Relaxed structures from a DFT study of an O vacancy near the interface of orthorhombic Hf0.5Zr0.5O2(100) on amorphous Al2O3

They can include metastable forms and reference structures, such as a clean host or a free molecule. Learned potentials proposed many of the starting structures, and made any amorphous part.

A periodic cell (Al108Hf50O361Zr50, charge +1, net moment 1 μB), relaxed in HSE06:
569
Lattice="11.3553 11.343 0 -11.2586 11.343 0 0 0 24.4208" pbc="T T T"
O -4.121 15.33 0.027
O -7.677 8.172 0.133
O 3.621 8.173 0.115
O -3.754 8.642 0.097
O 7.556 8.842 0.068
O -6.814 10.786 0.096
O 4.488 10.757 0.109
O 6.321 12.853 0.101
O -5.047 12.97 0.078
O 7.153 15.275 0.052
O -2.621 17.503 0.144
O 1.372 3.384 0.163
O -2.68 6.077 0.172
O 1.431 14.723 0.161
O 4.756 15.816 0.242
O -6.515 15.891 0.223
O -1.234 10.059 0.395
O -1.129 21.35 0.411
O -0.173 6.444 0.512
O -9.476 10.979 0.52
O 1.802 10.98 0.52
O 9.07 13.523 0.513
O -2.239 13.551 0.525
O -0.105 17.764 0.495
Zr -4.89 11.139 0.937
Zr 4.154 6.399 1.065
Zr 6.333 11.104 1.148
Zr -9.329 12.986 1.132
Zr 1.961 12.971 1.133
Zr -2.377 15.617 1.139
Zr 4.207 17.724 1.067
Zr -2.431 4.227 1.15
Zr -0.213 8.296 1.222
Zr -0.108 19.584 1.27
Hf 1.085 5.064 1.418
Hf 1.146 16.388 1.413
Hf -3.742 7.198 1.506
Hf -8.03 9.738 1.473
Hf 3.211 9.726 1.463
Hf -5.704 14.409 1.458
Hf 5.589 14.369 1.461
Hf -3.695 18.603 1.488
Hf -1.388 11.96 1.553
Hf 9.944 11.954 1.559
O 3.838 13.148 1.792
O -7.465 13.201 1.791
O 8.168 10.978 1.932
O -3.155 10.967 1.958
O -0.653 4.059 2.082
O 1.526 8.604 2.071
O -0.604 15.422 2.087
O 1.619 19.981 2.092
O -5.374 6.179 2.239
O 5.945 6.234 2.237
O -1.856 7.914 2.421
O -1.81 19.299 2.41
O 0.435 1.152 2.487
O 2.805 5.66 2.518
O -6.2 10.236 2.47
O 5.034 10.229 2.507
O 0.463 12.494 2.488
O -3.938 14.787 2.549
O 2.843 16.998 2.531
O 7.35 14.735 2.561
O -7.429 8.009 2.743
O 3.849 8.017 2.742
O 6.087 12.54 2.736
O -5.197 12.595 2.701
O 1.636 3.414 2.785
O -2.941 5.655 2.802
O 1.682 14.747 2.785
O -2.891 17.058 2.77
O -0.761 10.298 2.883
O -0.706 21.666 2.901
O 0.422 17.835 3.048
O 0.385 6.416 3.094
O -4.2 8.547 3.096
O 7.085 8.611 3.06
O -8.64 10.975 3.113
O 2.63 10.961 3.12
O -1.855 13.126 3.216
O 9.459 13.124 3.212
O -6.366 15.332 3.198
O 4.928 15.286 3.197
Zr -2.517 9.657 3.71
Zr 8.813 9.663 3.725
Zr -6.895 11.991 3.73
Zr -0.148 2.9 3.78
Zr 2.107 7.433 3.794
Zr 4.358 11.981 3.777
Zr -0.109 14.238 3.779
Zr 2.181 18.792 3.796
Zr -4.716 5.127 3.865
Zr -4.652 16.49 3.851
Hf 3.085 4.095 4.113
Hf -1.419 6.367 4.076
Hf 5.33 8.638 4.11
Hf -5.961 8.659 4.095
Hf -10.484 10.908 4.107
Hf 0.791 10.903 4.112
Hf -3.689 13.198 4.077
Hf 7.631 13.192 4.095
Hf 3.126 15.444 4.118
Hf -1.366 17.72 4.073
O -3.566 11.13 4.63
O 7.74 11.129 4.625
O -8.049 13.382 4.629
O 3.235 13.387 4.638
O -1.28 4.341 4.673
O -5.84 6.622 4.708
O 5.467 6.625 4.71
O 0.965 8.872 4.659
O -1.233 15.699 4.66
O 1.024 20.222 4.66
O 0.164 1.291 5.126
O 2.426 5.833 5.121
O -2.078 8.106 5.086
O -6.599 10.403 5.118
O 4.697 10.389 5.13
O 0.205 12.638 5.13
O 2.469 17.183 5.121
O -2.029 19.451 5.078
O -4.31 14.894 5.172
O 6.997 14.881 5.185
O 1.331 3.554 5.409
O -3.198 5.833 5.383
O -7.73 8.132 5.388
O 3.57 8.124 5.392
O 5.862 12.642 5.386
O -5.432 12.651 5.376
O 1.373 14.903 5.409
O -3.147 17.184 5.371
O -0.914 10.375 5.457
O -0.864 21.715 5.457
O -0.163 6.582 5.805
O -4.658 8.873 5.798
O 6.652 8.87 5.787
O -9.191 11.108 5.831
O 2.115 11.111 5.828
O -2.404 13.388 5.826
O 8.904 13.379 5.825
O -6.898 15.653 5.836
O 4.414 15.655 5.829
O -0.109 17.93 5.792
Zr -2.551 4.092 6.42
Zr 4.233 6.365 6.417
Zr -0.294 8.634 6.411
Zr -4.788 10.91 6.395
Zr 6.517 10.906 6.401
Zr -9.295 13.14 6.41
Zr 1.997 13.142 6.42
Zr -2.505 15.436 6.412
Zr 4.289 17.715 6.413
Zr -0.235 19.98 6.411
Hf 0.968 5.149 6.727
Hf -3.534 7.426 6.716
Hf -8.036 9.708 6.748
Hf -1.279 11.966 6.733
Hf 10.04 11.964 6.733
Hf -5.757 14.227 6.746
Hf 1.017 16.497 6.728
Hf -3.486 18.769 6.719
Hf 3.259 9.703 6.753
Hf 5.547 14.225 6.753
O -0.72 3.999 7.309
O -5.22 6.277 7.26
O 6.086 6.279 7.257
O 1.536 8.607 7.309
O -2.989 10.842 7.322
O 8.32 10.841 7.317
O -7.468 13.078 7.309
O 3.831 13.08 7.309
O -0.674 15.347 7.305
O 1.592 19.953 7.308
O 0.468 1.121 7.731
O 2.735 5.677 7.706
O 0.507 12.464 7.733
O 2.787 17.021 7.704
O -1.775 7.96 7.763
O -6.247 10.216 7.796
O 5.056 10.213 7.794
O -3.991 14.769 7.751
O 7.317 14.763 7.758
O -1.725 19.305 7.756
O -2.851 5.679 7.99
O -7.401 7.966 8.007
O 3.9 7.965 8.009
O -0.662 10.212 8.046
O -5.11 12.508 8.044
O 6.193 12.504 8.045
O -2.803 17.027 7.985
O -0.609 21.556 8.044
O 1.618 3.4 8.059
O 1.661 14.745 8.06
O 0.39 6.307 8.449
O 7.177 8.532 8.446
O 0.439 17.657 8.444
O -4.128 8.528 8.451
O -8.603 10.824 8.5
O 2.697 10.825 8.499
O -1.846 13.129 8.483
O 9.465 13.125 8.482
O -6.348 15.341 8.486
O 4.958 15.34 8.486
Zr -4.669 5.165 9.016
Zr 2.128 7.387 9.015
Zr -4.621 16.507 9.014
Zr 2.183 18.732 9.013
Zr -0.187 2.869 9.054
Zr -2.455 9.716 9.09
Zr 8.854 9.718 9.087
Zr -6.858 11.93 9.055
Zr 4.444 11.929 9.054
Zr -0.143 14.214 9.055
Hf -10.467 10.818 9.303
Hf 0.832 10.816 9.306
Hf 3.113 4.003 9.373
Hf -1.412 6.394 9.358
Hf -5.908 8.579 9.411
Hf 5.396 8.577 9.408
Hf -3.641 13.196 9.424
Hf 7.667 13.197 9.423
Hf 3.16 15.349 9.374
Hf -1.363 17.739 9.356
O -5.915 6.542 9.833
O 5.391 6.541 9.83
O 0.951 8.815 9.93
O 1.003 20.158 9.928
O -1.217 4.373 10.003
O -3.576 11.177 9.986
O 7.731 11.177 9.981
O -8.045 13.315 9.952
O 3.26 13.317 9.951
O -1.169 15.719 10.001
O 2.466 5.736 10.239
O 2.513 17.081 10.239
O 0.213 1.197 10.297
O 0.258 12.542 10.297
O -4.211 14.941 10.336
O 7.093 14.939 10.339
O -1.994 8.121 10.418
O -1.945 19.465 10.414
O -3.228 5.89 10.548
O -6.55 10.338 10.512
O 4.754 10.337 10.507
O -3.178 17.234 10.545
O -0.987 10.438 10.641
O 10.322 10.438 10.639
O 1.321 3.483 10.725
O -7.766 8.065 10.668
O 3.539 8.063 10.665
O -5.506 12.696 10.726
O 5.799 12.695 10.722
O 1.368 14.828 10.725
O -4.509 8.905 11.007
O 6.798 8.904 11.002
O -0.172 6.618 11.177
O -9.185 10.93 11.197
O 2.12 10.931 11.194
O -2.355 13.373 11.166
O 8.952 13.371 11.164
O -6.883 15.582 11.23
O 4.422 15.584 11.229
O -0.124 17.963 11.176
Zr -9.382 12.905 11.535
Zr 1.923 12.906 11.534
Zr 4.106 6.28 11.639
Zr 4.157 17.625 11.641
Zr -2.679 4.163 11.656
Zr -0.24 8.759 11.655
Zr -4.785 10.865 11.708
Zr 6.52 10.864 11.702
Zr -2.63 15.506 11.655
Zr -0.188 20.104 11.652
Hf 0.8 5.057 11.893
Hf 0.851 16.403 11.893
Hf -3.425 7.421 11.966
Hf -3.376 18.764 11.961
Hf -7.911 9.542 12.12
Hf 3.391 9.54 12.116
Hf -1.25 11.958 12.184
Hf 10.057 11.958 12.181
Hf -5.938 14.075 12.236
Hf 5.37 14.074 12.231
O -5.4 6.852 12.341
O 5.908 6.851 12.334
O -0.854 4.13 12.658
O 2.356 5.928 12.732
O -2.865 10.687 12.72
O 8.442 10.687 12.713
O -0.805 15.476 12.657
O 2.406 17.276 12.732
O 1.508 8.54 12.79
O -7.849 13.324 12.772
O 3.458 13.326 12.769
O 1.559 19.886 12.792
O 0.384 1.648 12.93
O 0.431 12.992 12.93
O -4.16 14.727 12.962
O 7.146 14.725 12.96
O -2.992 5.71 13.098
O -1.626 8.09 13.131
O -0.185 10.357 13.117
O -2.943 17.055 13.096
O -1.576 19.435 13.128
O -0.137 21.701 13.117
O -6.097 9.794 13.185
O 5.206 9.791 13.177
O -5.152 12.256 13.222
O 6.151 12.253 13.215
O -7.489 7.711 13.435
O 3.815 7.706 13.429
O -3.913 8.256 13.837
O 7.393 8.258 13.831
O -1.884 1.98 13.907
Al -0.346 2.987 13.947
O 1.363 3.874 13.918
Al -5.677 7.809 13.892
Al 5.629 7.811 13.881
O -8.432 10.443 13.906
O 2.871 10.441 13.902
O -1.835 13.325 13.909
Al -0.296 14.333 13.946
O 1.411 15.223 13.916
Al 2.108 7.164 14.047
Al 2.16 18.51 14.05
Al -2.632 9.511 14.089
Al 8.676 9.512 14.081
O -6.851 15.148 14.138
O 4.456 15.147 14.139
Al 2.885 2.907 14.199
Al 1.201 9.915 14.2
Al 2.933 14.251 14.196
Al 1.253 21.261 14.198
Al -3.348 14.074 14.365
Al 7.96 14.073 14.362
O 0.311 6.377 14.465
O 0.362 17.723 14.467
Al -3.627 5.752 14.745
Al -1.128 7.36 14.742
Al -3.579 17.095 14.741
Al -1.077 18.707 14.738
O -5.38 6.088 14.791
O 5.927 6.089 14.786
Al 6.447 11.671 14.843
Al -4.857 11.673 14.851
Al -7.089 9.947 15.013
Al 4.211 9.943 15.006
Al 4.473 5.182 15.199
Al 4.523 16.522 15.202
O 1.58 8.425 15.289
O -3.525 10.554 15.276
O 7.782 10.553 15.268
O 1.631 19.772 15.292
O -3.229 4.147 15.412
Al 0.959 4.969 15.403
O 2.754 5.818 15.358
O -1.274 9.056 15.406
O -3.177 15.492 15.414
Al 1.011 16.315 15.403
O 2.806 17.164 15.359
O -1.224 20.402 15.405
O -6.03 8.528 15.494
O 5.273 8.527 15.481
O -4.263 13.158 15.505
O 7.043 13.153 15.498
O -0.512 3.881 15.584
O -10.526 10.976 15.643
O 0.775 10.973 15.644
O -8.906 13.444 15.563
O 2.389 13.445 15.556
O -0.461 15.226 15.586
O -2.382 6.598 15.738
O -2.334 17.947 15.732
O -6.239 11.316 15.816
O 5.062 11.316 15.804
O -8.064 9.928 16.532
O 3.234 9.928 16.525
Al -9.585 12.237 16.514
Al 1.71 12.241 16.51
Al -1.949 4.006 16.646
Al -0.292 9.962 16.594
Al -1.898 15.345 16.648
Al -0.237 21.307 16.59
O 4.447 4.897 16.951
Al -5.183 8.149 17
Al 6.127 8.147 16.98
Al 2.203 8.633 16.951
Al -3.094 10.306 16.971
Al 8.22 10.306 16.959
O 4.496 16.237 16.954
Al 2.259 19.978 16.951
O 1.158 5.224 17.224
Al -3.934 13.336 17.201
Al 7.378 13.333 17.192
O 1.213 16.573 17.223
O -2.226 2.338 17.253
O -3.448 8.63 17.336
O 7.86 8.632 17.324
O -2.181 13.683 17.266
O -4.66 6.462 17.43
O 9.822 10.91 17.448
O -4.609 17.806 17.419
Al 2.913 5.652 17.474
O -1.489 10.908 17.451
Al -6.962 10.991 17.501
Al 4.335 10.994 17.484
Al 2.968 16.999 17.476
Al -2.756 6.877 17.683
Al -2.704 18.227 17.664
O 0.486 1.383 17.755
O 3.07 7.371 17.777
O 0.707 9.155 17.814
O -3.943 11.645 17.776
O 7.37 11.642 17.768
O 0.524 12.729 17.752
O 3.129 18.719 17.78
O 0.764 20.505 17.814
O -5.964 9.41 17.937
O 5.335 9.407 17.905
O -8.469 11.961 17.866
O 2.835 11.969 17.857
O -4.815 14.566 17.923
O 6.497 14.564 17.907
Al -5.319 16.208 17.907
Al 5.991 16.202 17.91
O -2.343 5.071 17.995
O -2.295 16.424 17.988
Al -1.183 1.222 18.159
Al -1.143 12.559 18.177
O -0.985 7.133 18.271
O -0.933 18.48 18.269
Al 0.206 5.833 18.603
Al 0.264 17.183 18.601
O -6.197 11.642 19.005
O 5.104 11.622 18.997
Al -9.616 12.407 19.185
Al 1.685 12.409 19.177
O 3.088 5.325 19.298
Al 0.036 8.323 19.312
O 3.142 16.675 19.302
Al 0.093 19.672 19.306
O 1.197 6.979 19.502
Al -4.377 11.439 19.486
Al 6.93 11.424 19.47
O 1.255 18.331 19.499
Al -6.32 9.204 19.619
Al 4.96 9.194 19.576
O -3.335 6.8 19.727
O -5.404 16.294 19.674
O 5.908 16.278 19.676
O -3.299 18.171 19.718
O -1.155 2.056 19.761
O 1.65 2.815 19.763
O -0.477 4.693 19.763
Al 3.033 7.222 19.76
O -8.096 9.186 19.848
O 3.195 9.185 19.831
O -1.094 13.414 19.768
O 1.705 14.163 19.758
O -0.421 16.042 19.754
Al 3.097 18.575 19.759
O -6.33 7.465 19.88
O 4.961 7.463 19.862
Al -2.228 16.46 19.935
Al -2.282 5.117 19.959
O -10.786 11.175 20.012
O 0.519 11.173 19.993
O -1.479 8.891 20.143
O -2.539 11.485 20.093
O 8.757 11.462 20.119
O -1.423 20.24 20.132
Al 3.023 3.865 20.248
Al 3.082 15.207 20.241
O -3.192 3.67 20.341
Al 6.292 6.47 20.341
O 6.385 9.964 20.318
O -6.829 14.174 20.328
O 4.483 14.167 20.317
O -3.147 15.024 20.31
Al 0.043 3.155 20.402
Al -5.006 6.454 20.351
O -4.922 10.008 20.371
Al -6.816 12.417 20.448
Al 4.48 12.414 20.429
O -4.484 12.97 20.384
O 6.821 12.958 20.359
Al 0.103 14.509 20.405
Al -5.002 14.723 20.447
O -8.495 11.87 20.517
O 2.806 11.869 20.508
Al 6.308 14.712 20.463
Al -1.079 10.582 20.67
Al 10.23 10.579 20.681
Al -2.687 13.291 20.651
Al 8.611 13.272 20.653
Al -9.254 10.227 20.758
Al 2.044 10.226 20.752
O 0.819 8.924 20.982
O 0.872 20.268 20.982
Al -2.406 7.686 21.145
Al -2.355 19.032 21.104
O -1.937 17.33 21.533
O -1.989 5.98 21.561
O 3.033 7.152 21.814
O 3.071 18.507 21.828
O 2.479 4.275 21.94
O 2.564 15.603 21.943
O -3.568 8.704 22.037
Al 6.282 10.277 22.045
O -6.266 11.637 21.977
O 5.042 11.632 21.96
O 0.174 2.72 22.116
O -4.888 6.246 22.087
O 7.804 8.79 22.066
Al -4.999 10.286 22.121
O 0.236 14.085 22.121
O -4.81 17.658 22.085
O -5.049 14.923 22.265
O 6.249 14.858 22.285
Al 0.264 8.097 22.416
O -8.53 10.083 22.432
O 2.791 10.08 22.419
O -1.029 10.545 22.423
O 10.277 10.514 22.449
O 8.742 13.341 22.435
O -2.553 13.411 22.423
O 0.537 17.636 22.436
Al 0.39 19.394 22.408
O 0.463 6.339 22.453
O 5.295 8.882 22.537
O -6.013 8.878 22.574
Al 2.121 5.884 22.656
Al 2.2 17.205 22.656
Al -7.715 8.541 22.824
Al 3.587 8.534 22.803
Al 1.751 2.958 22.91
O -1.447 7.966 22.904
Al 1.818 14.29 22.908
O -1.34 19.261 22.87
Al -4.71 7.769 23.119
Al 6.616 7.834 23.114
Al -7.629 11.477 23.11
Al 3.69 11.462 23.12
Al -1.254 5.98 23.289
Al -4.016 13.883 23.349
Al -1.185 17.319 23.264
Al -1.142 2.439 23.434
Al 9.037 9.423 23.412
Al -2.469 9.561 23.414
O -3.9 10.846 23.417
O -8.547 12.936 23.391
O 2.771 12.922 23.395
Al -1.095 13.803 23.436
Al 7.299 13.843 23.38
Al 6.1 16.321 23.417
Al -5.172 16.378 23.405
O -1.287 4.202 23.767
O 0.806 8.927 23.837
Al 0.223 10.661 23.823
O -1.236 15.567 23.768
O 0.883 20.227 23.846
Al 0.34 21.978 23.858
O -0.172 1.05 24.228
O -0.127 12.421 24.229
O -5.386 6.668 24.339
O 2.434 5.821 24.381
O 5.976 6.76 24.357
O 2.495 17.156 24.383
